Simulation summary

formula	symmetry	case	method	DOS within ~0.2 eV of EF [states/eV per atom]	Fermi velocity averaged over the Fermi surface [10⁵ m/s]
ε-H₂Ti	I4/mmm, No. 139	P = 12 GPa	r²SCAN+rVV10	0.259	3.193